Calculated properties

## La3Y2ScO9 [Cm], titanium atom occupying an yttrium lattice site (site 2 of 2), 1 out of 4
DFT-r2SCAN results
theoretical maximum bandgap in the neighbourhood of the Fermi energy: 3.052 eV
theoretical electronic gap between occupied and empty levels: 0.657 eV

## LuH2O2Cl [Pnma]
r²SCAN+D3(BJ) results
theoretical maximum bandgap in the neighbourhood of the Fermi energy: 5.412 eV
theoretical electronic gap between occupied and empty levels: 5.412 eV

## Cs2AuBr7 [I4/mmm]
DFT-PBEsol results
remark: without LO-TO splitting
maximum zone-center phonon frequency (no LO-TO splitting): 243 1/cm

## CdZn2S2Se(11-20) surface [R3m], 9.8-Å-thick slab
DFT-r2SCAN results
valence band maximum below the vacuum level: 5.98 eV

## Ca2Cu4AlGe3 [C222], Ag substituting for Cu (site 3 of 3), 1 in 12
DFT-PBEsol results
substitution energy: 0.31 eV

## alpha-PbO2-type GeO2 [Pbcn], Ru substituting for Ge, 1 in 8
DD-r²SCANH results
theoretical maximum bandgap in the neighbourhood of the Fermi energy: 3.156 eV
theoretical electronic gap between occupied and empty levels: 3.156 eV
total spin moment ms of the cell: 2 μB
highest spin moment of any atom: 1.618 μB
experiment: undoped GeO2 (amorphous): optical gap = 5.6 eV (absorption edge, fused glass)

## Ba2Ag [P-3m1]
HSE03 results
DOS near EF (about ±0.4 eV): 0.980 states/eV per atom

## CaTiIr2Ge [I-4m2]
PET-OMAD-S (machine-learned potential) results
volume: 18.1 Å³ per atom

## Pb2Bi2S3Po2 [P-3m1], neutral polonium self-interstitial, 36-atom supercell
BEEF-vdW results
remark: doubtful
total spin moment ms of the cell: 0.222 μB
highest spin moment of any atom: 0.049 μB

## HgZn2S2Se(11-20) surface [P3m1], 7.9-Å-thick slab
HISS+SOC results
theoretical lowest direct bandgap: 2.826 eV

## TiNb3CN3 [R3m], (11-20) surface, 7.7 Å film
DFT-PBEsol results
γ_surf: 2.78 J/m2

## Ti2Pt2SSe7 [P3m1], neutral sulfur-on-selenium antisite defect (site 2 of 7), relative to the pure elements, supercell of 36 atoms
HSE06+D3(BJ) results
remark: doubtful: it includes the strain energy of another functional's geometry
ΔEf: -0.28 eV